[DFT-PBEsol] Mg1 S1 [P3m1, no. 156], neutral antisite sulfur on the magnesium sublattice (site 7 of 8), 64-atom cell, Mg-rich growth conditions (remark: doubtful: it includes the strain energy of another functional's geometry): defect formation enthalpy ΔHf = 7.49 eV
[DFT-PBEsol] K5CuSb2 [R-3m], S substituting for Sb, under +1.2% of biaxial strain in the (0001) plane (on the ordered crystal's own axes), 1 in 8: lattice parameter a = 5.961 angstrom, lattice constant c = 27.64 angstrom, average distance from the dopant atom to the nearest neighboring atom = 2.157 angstrom, lattice volume change on a per-atom basis = -0.548 %
[PW91] Nb2 Pd1 S1 Se5, nanosheet: theoretical VBM–CBM gap = 0.00 eV
[DFT (LDA)] Al1 In1 N2 [P3m1, no. 156]: theoretical widest band gap in the vicinity of the Fermi level = 0.631 eV, theoretical HOMO-LUMO energy gap ΔEHL = 0.631 eV; vs lab value: Al0.5In0.5N (alloy, wurtzite, P63mc): optical gap = 2.56 eV (film, sputtered on sapphire, degenerate n-type 10^20-10^21 cm-3, Burstein-Moss shifted)
[PBE0@PBE] zinc-blende CdTe [F-43m], (110) surface, 11.5 Å film: theoretical smallest direct gap = 2.728 eV; vs lab value: bulk CdTe (sphalerite, F-43m): band gap = 1.5 eV (at Γ)
[DFT (LDA)] Hf1 N2 Ti1 [P-6m2, no. 187] (remark: without LO-TO splitting): highest Γ-point phonon frequency = 709 1/cm
[PET-OMAD-S+D3(BJ) (machine-learned potential)] Cd1 Mg4 S5 [I-4m2, no. 119], (100) surface plane, t_film = 8.1 Å: E_surf = 0.79 J m⁻²
[DFT-PBE] IrPd2NiSi2 [P3m1], (11-20) surface, 7.9 Å film: work function φ = 4.85 eV
[DFT-PBE] face-centered cubic Li, (110) surface plane, t_film = 9.2 Å: average DOS within approximately ±0.2 eV of the Fermi level = 0.574 states/eV per atom
[DFT-PBEsol] O3 Y2 [Pccn, no. 56], (010) surface plane, t_film = 6.1 Å: E_surf = 1.03 J m⁻²; vs lab value: O3 Y2 (cubic, Ia-3): mean surface energy = 1.66 J/m² (surface enthalpy)
[DFT-PBE] GaAlNAs [P3m1]: average DOS within approximately ±0.4 eV of the Fermi level = 0.138 states/eV per atom
[DFT-PBE] Fe1 Li3 N2 [C2/c, no. 15], lithium-site silver (next to 2 Fe, 4 Li and 4 N), sublattice concentration 1/12: lattice parameter a = 6.886 angstrom, unit-cell edge length b = 9.686 angstrom, lattice constant c = 4.733 angstrom, ⟨dNN⟩ (dopant site, 10-fold coordination) = 2.408 angstrom, lattice volume change on a per-atom basis = 6.494 %